Computed values

Crystal & Case & Theory & Remark & Result \\
\hline
AlI3 adsorbed on Al-terminated Al3Ti(110) precovered with 17.9 Ti per nm² & 1.4 nm² cell & rev-vdW-DF2 & this method missed its lab check on clean surfaces; the surface itself rearranges; the program warned about an electronic state; an adsorbate has partly split; it may split as it lands & adsorption energy (negative if bound) -4.31 eV \\
clean GaAs(110) slab & C atom (bonded to O and 2 C) of intact adsorbed hexafluoroacetylacetone (enol), θ = 0.74 nm⁻² & r²SCAN on r²SCAN+rVV10 geometries & less sure, as electrons probably drifted into a level that the hole pulls down & Bader charge of C (with the core hole, counting its charge) -0.45 e; adsorbate's gain of Bader electrons with the core hole (which overstates the charge transfer) 0.30 \\